Simulation summary

According to r2SCAN, a neutral Ni-site vacancy (VNi) (site 2 of 3) in Ni5PdFe4 [#47] (pure-element reservoirs, 40-atom supercell) has a ΔEf of 2.00 eV.
At the HSE06 level, P substituting for C (next to 3 Ta and 3 Ti) in TaTi2C3 [P-3m1] (1 in 12) shows a substitution energy of 1.76 eV.
According to optB86b-vdW, Ni-site Zn (ZnNi) in L12 trinickel silicide (1 in every 24 substituted) (remark: doubtful: it includes the strain energy of another functional's geometry) has a substitution energy of 0.46 eV.
According to PET-MAD-S 1.6 (machine-learned potential), the (11-20) surface of In3GaTe4 [R-3m] (8.6 Å film) has a specific surface energy of 0.22 J/m².
At the HISS level, a thin film exposing the (100) face of CuAuRb2Te2 (approximately 8 Å thick, indexed in the ordered unit cell, with Tl on the outermost Rb sites) shows an electron affinity (EA) of 4.30 eV.
According to HSE06, CdBa2Te3 [#62] has a calculated largest eigenvalue gap in the neighborhood of the Fermi level of 2.198 eV and a calculated HOMO-LUMO gap of 2.198 eV.
At the PET-OMat-S (machine-learned potential) level, TiSc4As5 [#87] (remark: without LO-TO splitting) shows a highest phonon wavenumber at q = 0 (without LO–TO splitting) of 255 cm⁻¹.
According to r2SCAN, the GaPtNb6 (100) surface [#139] (9.5 Å slab) has a specific surface energy of 2.09 J/m².
According to PBEsol, V2AlScO8 [#119] has a heat of formation of -2.63 eV per atom.
At the HSEsol level, the (11-20) surface of Sr2ScBiO6 [R-3] (11.6 Å film) shows an ionization potential (IP) of 6.96 eV.
At the HSE06 level, a neutral N-on-As antisite (NAs) in B3NPAs [#8] (24-atom simulation cell) shows a density of states N(E) averaged over approximately EF ± 0.4 eV of 0.021 states/eV per atom.
According to PBEsol, Te-site S (STe) (site 1 of 3) in Pt2Te3 [#166] (x_S = 16.7%) (remark: doubtful: it relaxed to a cell whose proportions differ from the given one's by over 8%) has a density of states N(E) averaged over approximately EF ± 0.4 eV of 0.354 states/eV per atom.